First-principles data

Compound & Symmetry & System & Method & Remark & Change of the net moment by a vacancy [μB] \\
\hline
Ag2Cd(CO3)2 & R-3 & neutral O vacancy & HSE06 & - & 0.00 \\
Ga2AlAsTe3 & P1 & neutral Al vacancy & r2SCAN & - & 0.00 \\
Mn$_{4}$Ta$_{2}$O$_{9}$ & #165 & neutral Mn-site vacancy ($\mathrm{V_{Mn}}$) & r²SCAN+U & - & 3 \\
CaAg$_{2}$Zn$_{3}$ & #191 & neutral Ca-site vacancy ($\mathrm{V_{Ca}}$) & r2SCAN & - & 0.00 \\
Ba$_{2}$La$_{2}$O$_{5}$ & #62 & neutral Ba-site vacancy ($\mathrm{V_{Ba}}$) & r2SCAN & unsure & 0.00 \\
KNd2CuS4 & Cmcm & neutral S vacancy & r²SCAN+rVV10 & 4f moments left out & 0.00 \\
Cd$_{5}$Al$_{2}$Te$_{8}$ & #119 & neutral Cd-site vacancy ($\mathrm{V_{Cd}}$) & r²SCAN+rVV10 & - & 0.00 \\
Sc4SbS3 & P63/mmc & neutral S vacancy & r2SCAN & - & 0.00 \\
Sc3GeN2 & P63/mmc & neutral N vacancy & r2SCAN & - & 0.00 \\
Fe$_{2}$Co$_{5}$ & #12 & neutral Co-site vacancy ($\mathrm{V_{Co}}$) & r2SCAN & - & -1.95 \\
wurtzite GaN & P63mc & neutral N vacancy & r2SCAN & - & 0.00 \\
LiMgIrGa & #216 & neutral Mg-site vacancy ($\mathrm{V_{Mg}}$) & r2SCAN & - & 0.00 \\